DFT results

[MACE-MPA-0+D3(BJ) (machine-learned potential)] Cd1 Cu2 S4 Si1 [I-42m, tetragonal]: elastic constant C44 = 36.62 GPa, isotropic Poisson ratio (VRH) = 0.355, polycrystalline longitudinal sound velocity = 5.103 km s⁻¹, shear sound speed (polycrystalline) = 2.417 km s⁻¹, Debye temperature derived from elastic moduli = 304.3 K
[PET-OMat-S (machine-learned potential)] Ag1 V1 Zr1 [P4/nmm, tetragonal]: elastic constant C44 = 26.99 GPa, isotropic Poisson ratio (VRH) = 0.380, polycrystalline longitudinal sound velocity = 4.197 km s⁻¹, shear sound speed (polycrystalline) = 1.848 km s⁻¹, Debye temperature derived from elastic moduli = 236.6 K
[PET-OMat-S (machine-learned potential)] C5 Cr1 Mo1 Si3 [R3m, rhombohedral]: elastic constant C44 = 67.10 GPa, isotropic Poisson ratio (VRH) = 0.289, polycrystalline longitudinal sound velocity = 8.442 km s⁻¹, shear sound speed (polycrystalline) = 4.598 km s⁻¹, Debye temperature derived from elastic moduli = 684.3 K
[SevenNet-l3i5 (machine-learned potential)] LaTi2Si2N [I4/mmm]: elastic constant C44 = 52.69 GPa, isotropic Poisson ratio (VRH) = 0.361
[DFT (PBEsol)] As4 Sn1 Tl2 Zn1 [I-42m, tetragonal]: elastic constant C44 = 34.28 GPa, isotropic Poisson ratio (VRH) = 0.294, polycrystalline longitudinal sound velocity = 3.582 km s⁻¹, shear sound speed (polycrystalline) = 1.933 km s⁻¹, Debye temperature derived from elastic moduli = 212.8 K
[MACE-MPA-0 (machine-learned potential)] Rh1 Sc2 Zn1 [P4/mmm, tetragonal]: elastic constant C44 = 48.79 GPa, isotropic Poisson ratio (VRH) = 0.283, polycrystalline longitudinal sound velocity = 4.851 km s⁻¹, shear sound speed (polycrystalline) = 2.667 km s⁻¹, Debye temperature derived from elastic moduli = 340.1 K
[PET-OMat-S (machine-learned potential)] Cu3 Hf1 Ti2 [P-3m1, trigonal]: elastic constant C44 = 30.17 GPa, isotropic Poisson ratio (VRH) = 0.372, polycrystalline longitudinal sound velocity = 4.470 km s⁻¹, shear sound speed (polycrystalline) = 2.015 km s⁻¹, Debye temperature derived from elastic moduli = 272.0 K
[DFT (PBEsol)] Hg5 S4 Se1 [R3m, rhombohedral]: elastic constant C44 = 13.17 GPa, isotropic Poisson ratio (VRH) = 0.379, polycrystalline longitudinal sound velocity = 3.191 km s⁻¹, shear sound speed (polycrystalline) = 1.408 km s⁻¹, Debye temperature derived from elastic moduli = 159.7 K
[PET-OMat-S+D3(BJ) (machine-learned potential)] NaLi2ScP2 [P-3m1]: elastic constant C44 = 58.49 GPa, isotropic Poisson ratio (VRH) = 0.132, polycrystalline longitudinal sound velocity = 6.847 km s⁻¹, shear sound speed (polycrystalline) = 4.459 km s⁻¹, Debye temperature derived from elastic moduli = 585.2 K
[MACE-MPA-0 (machine-learned potential)] Br2 I1 Li1 [P63/mmc, hexagonal]: elastic constant C44 = 3.83 GPa, isotropic Poisson ratio (VRH) = 0.351, polycrystalline longitudinal sound velocity = 2.888 km s⁻¹, shear sound speed (polycrystalline) = 1.384 km s⁻¹, Debye temperature derived from elastic moduli = 147.5 K
[PET-OMAD-S (machine-learned potential)] Al4 In1 N5 [I-4, tetragonal]: elastic constant C44 = 139.2 GPa, isotropic Poisson ratio (VRH) = 0.278, Vickers hardness predicted by an empirical model = 14.29 GPa, polycrystalline longitudinal sound velocity = 8.479 km s⁻¹, shear sound speed (polycrystalline) = 4.698 km s⁻¹, Debye temperature derived from elastic moduli = 693.6 K
[DFT-LDA] Ag1 In1 Mg1 [F-43m, cubic]: elastic constant C44 = 20.22 GPa, isotropic Poisson ratio (VRH) = 0.371, polycrystalline longitudinal sound velocity = 3.807 km s⁻¹, shear sound speed (polycrystalline) = 1.725 km s⁻¹, Debye temperature derived from elastic moduli = 208.4 K
[PET-OMat-S (machine-learned potential)] RbNaLiP [R3m]: elastic constant C44 = 2.84 GPa, isotropic Poisson ratio (VRH) = 0.281, polycrystalline longitudinal sound velocity = 3.523 km s⁻¹, shear sound speed (polycrystalline) = 1.944 km s⁻¹, Debye temperature derived from elastic moduli = 210.0 K
[PET-OMat-S (machine-learned potential)] In1 La2 N1 Sr1 [P4/mmm, tetragonal]: elastic constant C44 = 36.49 GPa, isotropic Poisson ratio (VRH) = 0.226, polycrystalline longitudinal sound velocity = 4.136 km s⁻¹, shear sound speed (polycrystalline) = 2.460 km s⁻¹, Debye temperature derived from elastic moduli = 267.5 K
[MACE-MPA-0 (machine-learned potential)] B2 O6 Sn1 Ti1 [R-3, rhombohedral]: elastic constant C44 = 28.17 GPa, isotropic Poisson ratio (VRH) = 0.327, polycrystalline longitudinal sound velocity = 6.472 km s⁻¹, shear sound speed (polycrystalline) = 3.280 km s⁻¹, Debye temperature derived from elastic moduli = 485.9 K
[GFN1-xTB (tight binding)] SnGeSi4 [P3m1]: elastic constant C44 = 29.62 GPa, isotropic Poisson ratio (VRH) = 0.302, Vickers hardness predicted by an empirical model = 5.077 GPa, polycrystalline longitudinal sound velocity = 5.809 km s⁻¹, shear sound speed (polycrystalline) = 3.092 km s⁻¹, Debye temperature derived from elastic moduli = 357.1 K
[PET-OMat-S (machine-learned potential)] Cd3 S1 Te3 Zn1 [R3m, rhombohedral]: elastic constant C44 = 13.33 GPa, isotropic Poisson ratio (VRH) = 0.326, polycrystalline longitudinal sound velocity = 3.368 km s⁻¹, shear sound speed (polycrystalline) = 1.710 km s⁻¹, Debye temperature derived from elastic moduli = 179.8 K
[PET-OMat-S (machine-learned potential)] PtPdNi2Si2 [P4mm]: elastic constant C44 = 63.04 GPa, isotropic Poisson ratio (VRH) = 0.353, polycrystalline longitudinal sound velocity = 5.220 km s⁻¹, shear sound speed (polycrystalline) = 2.485 km s⁻¹, Debye temperature derived from elastic moduli = 355.2 K
[PET-OMAD-S (machine-learned potential)] Al1 Ca1 Zn1 [P4/nmm, tetragonal]: elastic constant C44 = 22.30 GPa, isotropic Poisson ratio (VRH) = 0.255, polycrystalline longitudinal sound velocity = 4.853 km s⁻¹, shear sound speed (polycrystalline) = 2.782 km s⁻¹, Debye temperature derived from elastic moduli = 328.1 K
[DFT (PBEsol)] Li1 Se2 Ta1 [P-6m2, hexagonal]: elastic constant C44 = -3.56 GPa
[MACE-MPA-0+D3(BJ) (machine-learned potential)] Al1 Cd1 Sb1 Se1 [R3m, rhombohedral]: elastic constant C44 = 14.31 GPa, isotropic Poisson ratio (VRH) = 0.348, polycrystalline longitudinal sound velocity = 3.818 km s⁻¹, shear sound speed (polycrystalline) = 1.844 km s⁻¹, Debye temperature derived from elastic moduli = 202.0 K
[SevenNet-0 (machine-learned potential)] Mn1 Si1 Zn1 [P4/nmm, tetragonal] (remark: not the ground state): elastic constant C44 = 9.43 GPa, isotropic Poisson ratio (VRH) = 0.404, polycrystalline longitudinal sound velocity = 4.540 km s⁻¹, shear sound speed (polycrystalline) = 1.824 km s⁻¹, Debye temperature derived from elastic moduli = 256.2 K
[SevenNet-0 (machine-learned potential)] TiTaV2Ge2 [P4mm]: elastic constant C44 = 50.63 GPa, isotropic Poisson ratio (VRH) = 0.422
[SevenNet-0 (machine-learned potential)] Au1 C2 Ga1 Ti4 [P-6m2, hexagonal]: elastic constant C44 = 56.61 GPa, isotropic Poisson ratio (VRH) = 0.293, polycrystalline longitudinal sound velocity = 5.416 km s⁻¹, shear sound speed (polycrystalline) = 2.933 km s⁻¹, Debye temperature derived from elastic moduli = 403.8 K